Simulation summary

## CuGd3O6 (space group #2), element: O, hole: whole
r2SCAN+U, with a whole hole results
O K-edge first inflection point (r2SCAN+U): 527.6 eV
energy of the first peak in the r2SCAN+U O K-edge XANES: 528.02 eV
σ_abs at the first O K-edge peak (r2SCAN+U): 0.351 Mb
energy of the strongest O K-edge peak in r2SCAN+U: 536.9 eV

## β-chromic phosphate, element: O, hole: whole
r2SCAN+U, with a whole hole results
O K-edge first inflection point (r2SCAN+U): 532.0 eV
energy of the first peak in the r2SCAN+U O K-edge XANES: 532.85 eV
σ_abs at the first O K-edge peak (r2SCAN+U): 0.488 Mb
energy of the strongest O K-edge peak in r2SCAN+U: 537.0 eV